* free pair of neutral sodium and tin atoms, lowest state identified, spin-unrestricted SCF: scalar-relativistic ωB97M-V (remark: unlike r2SCAN's) number of spin-up minus spin-down electrons with the atoms 1.1 Å apart 1, number of spin-up minus spin-down electrons with the atoms 1.2 Å apart 1
* free pair of neutral chromium and platinum atoms, lowest state identified, spin-unrestricted SCF: scalar-relativistic r2SCAN number of spin-up minus spin-down electrons with the atoms 1.3 Å apart 2, number of spin-up minus spin-down electrons with the atoms 1.4 Å apart 2, number of spin-up minus spin-down electrons with the atoms 1.5 Å apart 4, number of spin-up minus spin-down electrons with the atoms 1.6 Å apart 4, number of spin-up minus spin-down electrons with the atoms 1.8 Å apart 4, number of spin-up minus spin-down electrons with the atoms 2 Å apart 4